At the AM05 level, CuAl2-type Ta2Ni in I4/mcm shows a density of states within about 0.4 eV of the Fermi energy of 0.937 states/eV per atom.
According to PBEsol+DMFT, Mo substituting for Cu in LaCuO3 in R-3c (1 in 8) has a highest long-lived on-site d-electron moment in the paramagnetic (PM) phase of 0.245 μB and a maximum instantaneous local moment of a d shell of 0.959 μB.
According to r2SCAN+D3(BJ)-ATM+SOC, the (001) surface of Pt4In in Imma (6.9 Å film) (remark: doubtful: it includes the strain energy of another functional's geometry) has a surface energy γ of 1.97 J/m2.
According to hybrid DFT (HSE06), orthorhombic Al<sub>5</sub>HfRh<sub>6</sub>(010) surface in Cmmm (thickness t = 12.6 Å) has a computed band-gap energy of 0.00 eV.
According to GAM, an oxygen-for-phosphorus substitution (O<sub>P</sub>) (next to 4 Cu and 3 Zr) in triclinic Cu<sub>2</sub>P<sub>3</sub>Zr<sub>2</sub> in P-1 (sublattice concentration 1/12) (remark: doubtful: it includes the strain energy of another functional's geometry) has a substitution energy of -1.66 eV.
At the SOGGA level, the neutral sulfur vacancy (V<sub>S</sub>) (site 2 of 3) in a sheet of S<sub>3</sub>Sb<sub>2</sub> (30-atom host supercell) shows an electron affinity of 3.93 eV.
At the DFT-PBEsol level, monoclinic Al<sub>3</sub>GaIn<sub>2</sub>P<sub>6</sub> in Cm shows a harmonic average of the effective mass of holes over crystal directions of 0.297 m0 and an energy of mixing ΔE<sub>mix</sub> (reference states: InGa<sub>2</sub>P<sub>3</sub> and InAl<sub>2</sub>P<sub>3</sub>, both in space group C2/m) of -3.319 meV per atom.
At the DFT-PBEsol level, the neutral antimony vacancy (V<sub>Sb</sub>) in monoclinic Au<sub>2</sub>Pd<sub>5</sub>Sb in C2/m (32-atom simulation cell, with respect to the elemental phases) shows an E<sub>form</sub> of 3.21 eV.
According to DFT (LDA), a bismuth-for-molybdenum substitution (Bi<sub>Mo</sub>) (site 2 of 2) in hexagonal Mo<sub>3</sub>S<sub>6</sub>Se<sub>2</sub>V in P-6m2 (sublattice concentration 1/9) has a cell spin magnetic moment of 2.055 μB and a maximum atom-resolved spin moment of 0.618 μB.
According to DFT (r2SCAN), a selenium-for-germanium substitution (Se<sub>Ge</sub>) in thortveitite-type Ge<sub>2</sub>O<sub>7</sub>Sc<sub>2</sub> (sublattice concentration 1/8) has a substitution energy of 4.92 eV.
According to DFT (r2SCAN), tetragonal Ni<sub>2</sub>Se<sub>4</sub>Zn in I4<sub>1</sub>/amd has a lattice parameter a of 7.224 Å and a cell length c of 10.20 Å.
According to r2SCAN+rVV10, trigonal Hf<sub>2</sub>S<sub>6</sub>Sn in P-31m has a harmonic average of the effective mass of holes over crystal directions of 0.886 m0.